With scalar-relativistic r²SCAN, we obtain for the K + Fe system (two neutral atoms in free space) (lowest-energy electronic solution found, head-on encounter, energy as E_CM) (remark: not checked against measurements) a distance of closest approach r_0 at E = 1 eV of 1.963 Å, a distance of closest approach r_0 at E = 3 eV of 1.726 Å, a distance of closest approach r_0 at E = 10 eV of 1.427 Å, a distance of closest approach r_0 at E = 30 eV of 1.179 Å, a distance of closest approach r_0 at E = 100 eV of 0.905 Å and a distance of closest approach r_0 at E = 300 eV of 0.693 Å.

With r²SCAN molecular dynamics, we obtain for a recoiling O atom in Al2O3 (corundum structure, bonded to 4 Al, 190-atom cell at 0 K, kicked along [-0.77 -0.23 1 0.05], 53° from pointing at a bonded neighbour, on a line that passes 0.6 Å from the O atom 2.5 Å ahead, one trajectory after a recoil of 24.8 eV) a potential energy relative to the perfect crystal at 27.83 fs of 17.26 eV, a potential energy relative to the perfect crystal at 42.07 fs of 18.92 eV, a potential energy relative to the perfect crystal at 63.65 fs of 19.45 eV, a potential energy relative to the perfect crystal at 92.97 fs of 17.88 eV, a potential energy relative to the perfect crystal at 139.11 fs of 17.34 eV and a potential energy relative to the perfect crystal at 210.23 fs of 15.64 eV.

Calculations on the reaction Hf(NMe2)4 → Hf(NMe2)3* + NMe2* (Hf(NMe2)4 = tetrakis(dimethylamido)hafnium) at a full inhibitor layer of methoxytrimethylsilane (bound by SiMe3(OMe) → SiC4H11O* + ½ H2; 2.5 per nm²), less one molecule per cell, on bare ruthenium(0001) (1.57 nm² periodic slab, gas held at 10 Pa) with transition-state theory on rev-vdW-DF2//r²SCAN+rVV10 (remark: not checked against measurements; from a constrained structure, not a true saddle; with estimated vibrations) yield a log10 of the rate constant from the adsorbed state in s⁻¹ at 250 °C of 9.4.

Calculations on an In atom (bonded to 5 O and 1 H; to 6 O without the defect; 1.87 Å from the defect) at an O vacancy holding one H (charge -1; as H on metal; the missing O was bonded to 2 In and 2 Zn; nearest metals In at 1.3 Å, In at 1.7 Å, In at 2.8 Å, Zn at 3.8 Å and Ga at 3.8 Å) in amorphous oxide with a metal composition of In:Ga:Zn = 3:1:2 with LAK on r²SCAN geometries (remark: such values missed their lab check, which had only other elements; a learned potential made the glass; metals trap two of the electrons, and in HSE06 such forms are almost never as stable as charge +1) yield a ¹¹⁵In nuclear quadrupole coupling constant (C_Q) of 111 MHz.

With HSE06 on r²SCAN geometries, we obtain for a Zn atom (bonded to 4 O; 3.82 Å from the defect) at interstitial H (charge -1; as H on metal; nearest metals In at 1.8 Å, Ga at 3.0 Å, Ga at 3.0 Å, In at 3.0 Å and Zn at 3.1 Å) in amorphous InGaZnO₄ with a low mass density of 4.75 g cm⁻³ (remark: such values missed their lab check; a learned potential made the glass; usually not the lowest form at this charge; the sign means little, as η is near 1) a ⁶⁷Zn NQCC (C_Q) of 25.2 MHz.

With ωB97M-V//ωB97X-D3(BJ), we obtain for the gas-phase dissociation Co(NH2)(chd)⁺ → Co(chd)⁺ + NH2 (chd: 1,3-cyclohexadiene) (remark: not checked against measurements; a ground state's spin is unsure) a ΔE of dissociation at 0 K of 2.69 eV.

Calculations on the reaction [Ce(HO₂)(H₂O)₆]²⁺ ⇌ [Ce(HO₂)(OH)(H₂O)₅]⁺ + H⁺ in aqueous solution (ligand, in any protonation state: peroxide) with LC-ωPBE-D3(BJ)/SMD//B3LYP-D4 with no outer waters and a literature proton hydration energy (remark: the same calculation in ωB97M-V/SMD missed its lab check; the method's mean absolute error on like measurements is 4.1 log units) yield a pKa value at 25 °C of 12.7.

Calculations on the reaction [C2H3O2]* + Ru(dmbd)(CO)3 → [C2H3O2]Ru(dmbd)(CO)2* + CO (Ru(dmbd)(CO)3 = tricarbonyl(2,3-dimethylbutadiene)ruthenium) at a full inhibitor layer of acetic acid (bound by AcOH → C2H3O2* + ½ H2; 5.6 per nm²) on bare TiN(100) (1.78 nm² cell) with rev-vdW-DF2//r²SCAN+rVV10 (remark: not checked against measurements; from a constrained structure, not a true saddle) yield an E_TS relative to the separated reactants of 4.12 eV.

Calculations on dissociative electron capture by Ge(OAc)₂ in the gas phase giving Ge(OAc) + OAc⁻ with r²SCAN-D4//ωB97X-D3(BJ) (remark: not checked against measurements) yield a thermochemical threshold at 0 K of 0.98 eV.

Calculations on a surface O atom (bonded to H and Si, and to Hf of the adsorbate; donating an H bond to O; level with the adsorbate-free surface's top heavy atom) beside the adsorbed product of the step O-Hf(NEtMe)3* + N2H4 → O-Hf(NEtMe)2(NHNH2)* + HNEtMe (earlier: Hf(NEtMe)4 binds at O-H and loses NEtMe as HNEtMe) on α-cristobalite SiO₂(101) with 4.9 Q³ silanols/nm² (0.61 nm⁻² coverage) with r²SCAN on r²SCAN+rVV10 geometries (remark: the product may have lower forms) yield a net Bader charge of the oxygen atom in the ground state of -1.49 e and a QTAIM charge of O in the presence of the core hole, including the hole's charge of -0.91 e.

With LAK on r²SCAN geometries, we obtain for an O atom (neighbours Ga at 1.84 Å (which has 4 O), In at 2.06 Å (4 O), In at 2.27 Å (6 O); H at 2.05 Å; 2.05 Å from the defect) at interstitial H (charge 0; as H on metal; nearest metals In at 1.9 Å, Ga at 2.3 Å, In at 2.5 Å, Ga at 2.9 Å and In at 3.1 Å) in amorphous InGaO_x (In/Ga = 1/1) (remark: a learned potential made the glass; the structure isn't a minimum in HSE06; this form is never the stable one in HSE06) a ¹⁷O isotropic hyperfine coupling constant of -41.6 MHz, a principal value of A(¹⁷O) with the smallest magnitude of -14.7 MHz, a ¹⁷O hyperfine principal value (intermediate in magnitude) of -15.8 MHz and a ¹⁷O hyperfine tensor eigenvalue of greatest magnitude of -94.4 MHz.

With ωB97M-V//r²SCAN+rVV10, we obtain for the reaction Mg(OCH3)2* → Mg vacancy + Mg(OCH3)2(g) at a top Mg atom (originally bonded to 5 Cl) on (101̄4) facet of MgCl₂ (periodic surface cell, 1.56 nm² in area) (remark: not checked against measurements) an energy change on desorption of the etch product of 4.69 eV.

Calculations on the etch step *Co + *I → CoI(g) (the Co is an adatom, and takes I from the terrace) on Co(0001) with 1.2 I per nm² on its terrace (0.84 nm² cell) with r²SCAN+rVV10 (remark: not checked against measurements) yield a ΔE_rxn before desorption of the products of 0.02 eV.

Calculations on gaseous GeHI3 (name: triiodogermane) with r²SCAN-D4//ωB97X-D3(BJ) (remark: this method's mean absolute error is over its lab check's limit) yield a vertical ionization energy of 8.96 eV.

Calculations on wurtzite AlN doped with 16.7% Lu on the cation sites ((0001) epitaxial film, -1% biaxial strain, alloy modeled by one Al₄₀Lu₈N₄₈ SQS) with DFT (LDA) (remark: not checked against measurements) yield a v_L along c at constant D of 8.17 km/s.

Calculations on migration of the O atom deeper into Al₃Ti at its Al-terminated (110) surface (oxygen coverage 1.4 nm⁻², from the most favorable site on the surface to the most favorable one at most 2.15 Å beneath it) with RPBE + harmonic transition-state theory on rescaled rev-vdW-DF2 geometries and vibrations (remark: not checked against measurements) yield a log₁₀[k(200 °C)/s⁻¹] of -7.0, a log₁₀[k(300 °C)/s⁻¹] of -3.5 and a log₁₀[k(400 °C)/s⁻¹] of -1.1.